According to HSE06//r²SCAN+rVV10, diamond(111), with one H on each top C atom, after adsorbing 9.1 O per nm² (surface unit cell of 0.88 nm²) (remark: r2SCAN+rVV10 missed its lab check on level shifts) has a ΔV_vac relative to the unmodified surface, referenced to the bulk-like potential in the slab interior of 1.32 eV. According to HSE06//r²SCAN+rVV10, initially bare α-quartz SiO2(0001), closed by siloxane bridges, after replacing 1.4 O per nm² by S (surface unit cell of 1.44 nm²) has a ΔV_vac relative to the unmodified surface, referenced to the bulk-like potential in the slab interior of -0.06 eV. At the rev-vdW-DF2//r²SCAN+rVV10 level, initially bare 4H-SiC(11-20), after adsorbing 7.5 HBr per nm² (1.07 nm² cell) (remark: r2SCAN+rVV10 missed its lab check on level shifts) shows a ΔV_vac relative to the unmodified surface, referenced to the bulk-like potential in the slab interior of 0.25 eV. At the RPBE//r²SCAN+rVV10 level, fluorinated anatase TiO2(101), with 5.2 terminal F and 5.2 bridging F per nm², after replacing 3.4 O per nm² by 2 F each (1.16 nm² cell) (remark: a rebuilt layer, which a real surface needn't reach) shows a ΔV_vac relative to the unmodified surface, referenced to the bulk-like potential in the slab interior of 0.10 eV. At the r²SCAN+rVV10 level, β-Si3N4(0001) with 6.0 NH2 and 6.0 NH per nm², after adsorbing 1.3 HF per nm² (1.50 nm² cell) shows a ΔV_vac relative to the unmodified surface, referenced to the bulk-like potential in the slab interior of 0.08 eV. At the RPBE//r²SCAN+rVV10 level, hydroxylated MgO(111) with 1.1 of its 13.1 bridging OH groups per nm² replaced by F (surface unit cell of 0.92 nm²) shows a ΔV_vac relative to the unmodified surface, referenced to the bulk-like potential in the slab interior of 0.26 eV. According to rev-vdW-DF2//r²SCAN+rVV10, initially bare AlN(10-10), after adsorbing 4.3 F per nm² (0.93 nm² cell) (remark: a rebuilt layer, which a real surface needn't reach) has a ΔV_vac relative to the unmodified surface, referenced to the bulk-like potential in the slab interior of 1.85 eV. According to HSE06//r²SCAN+rVV10, Si(110), with one H on each top Si atom, after replacing 7.2 H per nm² by I (1.25 nm² cell) (remark: a rebuilt layer, which a real surface needn't reach; r2SCAN+rVV10 missed its lab check on level shifts) has a ΔV_vac relative to the unmodified surface, referenced to the bulk-like potential in the slab interior of 0.58 eV. According to HSE06//r²SCAN+rVV10, initially clean Cu2O(111) with 7.3 adsorbed HBr molecules per nm² (surface unit cell of 1.24 nm²) (remark: a rebuilt layer, which a real surface needn't reach) has a ΔV_vac relative to the unmodified surface, referenced to the bulk-like potential in the slab interior of 0.36 eV. According to r²SCAN+rVV10, TiO2-terminated tetragonal SrTiO3 (001), bare before modification, with 2.5 O/nm² substituted by 2 Br each (surface unit cell of 1.21 nm²) (remark: a rebuilt layer, which a real surface needn't reach) has a ΔV_vac relative to the unmodified surface, referenced to the bulk-like potential in the slab interior of 1.50 eV. According to rev-vdW-DF2//r²SCAN+rVV10, hydroxylated α-Al2O3(1-102), with 4.1 terminal OH and 4.1 bridging OH per nm², after replacing 8.2 OH per nm² by Br (1.22 nm² cell) (remark: a rebuilt layer, which a real surface needn't reach; the starting surface has a lower form) has a ΔV_vac relative to the unmodified surface, referenced to the bulk-like potential in the slab interior of 1.77 eV. According to rev-vdW-DF2//r²SCAN+rVV10, Si0.5Ge0.5(100) with the buckled-dimer p(2×2) reconstruction, originally bare, with an adsorbed Cl density of 4.9 atoms nm⁻² (surface unit cell of 1.23 nm²) (remark: one random arrangement of the alloy; r2SCAN+rVV10 missed its lab check on level shifts) has a ΔV_vac relative to the unmodified surface, referenced to the bulk-like potential in the slab interior of 0.89 eV. According to r²SCAN+rVV10, the previously adsorbate-free (110) face of rutile-structure GeO2 loaded with 8.4 HF per square nanometer (surface unit cell of 1.07 nm²) (remark: sensitive to the slab's thickness) has a ΔV_vac relative to the unmodified surface, referenced to the bulk-like potential in the slab interior of -0.03 eV. According to RPBE//r²SCAN+rVV10, initially bare monoclinic WO3(001), after replacing 1.8 O per nm² by 2 Br each (1.08 nm² cell) has a ΔV_vac relative to the unmodified surface, referenced to the bulk-like potential in the slab interior of 0.19 eV. According to RPBE//r²SCAN+rVV10, initially bare InP(110), after adsorbing 8.2 O per nm² (1.47 nm² cell) (remark: a rebuilt layer, which a real surface needn't reach; r2SCAN+rVV10 missed its lab check on level shifts) has a ΔV_vac relative to the unmodified surface, referenced to the bulk-like potential in the slab interior of 0.10 eV. According to RPBE//r²SCAN+rVV10, GaN (10-10) slab with every top Ga bonded to one NH2 and every top N to one H, after swapping 6.1 NH2/nm² for Cl (surface unit cell of 0.99 nm²) has a ΔV_vac relative to the unmodified surface, referenced to the bulk-like potential in the slab interior of 2.28 eV.